Simulation summary

crystal; space group; method; result
Pd3Bi2Sb; Cmcm; DFT (r2SCAN); "R at λ = 450 nm 59 %; R at λ = 550 nm 68 %; R at λ = 633 nm 76 %; R at λ = 650 nm 76 %"
Sc2Pt9Au intermetallic; P4/mmm, No. 123; DFT (r2SCAN); "shortest Sc–Pt distance 2.77 Å; shortest Pt–Au distance 2.80 Å; Pt–Pt nearest-neighbor distance 2.80 Å"
barium yttrium manganese sulfide (Ba2YMnS5); Cmc21, No. 36; r2SCAN+rVV10; computed band gap E_g 0.26 eV
samsonite (Ag4MnSb2S6); -; DFT (r2SCAN); bulk modulus B 44 GPa
CeCm(PO4)2; I-4m2, No. 119; r2SCAN+U; volume 13.2 A^3/atom
Fe4P6ON12; I-43m, No. 217; DFT (r2SCAN); "band gap pressure coefficient -3.1 meV/GPa; computed slope of E_g versus the natural logarithm of volume 0.52 eV; computed rate of change of the minimum vertical gap with the natural logarithm of volume 0.27 eV; normalized volume derivative of the magnetic moment, (V/M)(dM/dV) 0.15; incompressibility K 167 GPa"
lanthanum scandium aluminum sulfide (La2ScAlS6); P21/c, No. 14; DFT (r2SCAN); "m_e* (DOS) 1.9 mₑ; CB effective density of states at 300 K 6.5e+19 per cm³; splitting between the lowest and second-lowest conduction bands 0.00 eV; m_h* 0.75 mₑ; hole DOS effective mass 0.83 mₑ; valence band effective density of states N_v at 300 K 1.9e+19 per cm³"
radium tin oxide (RaSnO3); Pm-3m, No. 221; DFT (r2SCAN); volume 14.6 A^3/atom